DFT results

r2SCAN meta-GGA predicts that Ca2Co2SiN (Immm) (-0.5% biaxial strain in the (010) plane) has a length of lattice vector a of 3.713 angstrom, a lattice parameter b of 6.033 angstrom, a c-axis lattice parameter of 8.756 angstrom, a crystal density of 4.066 g/cc, a mean NN distance of 2.075 angstrom and a shortest Si–X distance (X in the first shell) of 2.249 angstrom.

PET-OMat-S (machine-learned potential) predicts that Fe5Pt6Co (Cmmm) has a formation energy of -0.22 eV per atom.

r²SCAN+rVV10 gives HfNbS3Te (P3m1) (+1.5% uniaxial strain along [1-100], other dimensions held) a density of states N(E) averaged over approximately E_F ± 0.2 eV of 0.513 states/eV per atom, a strain energy of 1.988 meV per atom and a σ_uniaxial (tensile > 0) of 1.929 GPa.

r²SCAN-L predicts that Pb2SnMg2Se5 (#107) (remark: doubtful: it includes the strain energy of another functional's geometry) has a formation energy of -0.81 eV per atom.